First-principles data

[DFT (PBEsol)] HgCa2F6 [Immm, No. 71]: Θ_D (elastic) = 343.4 K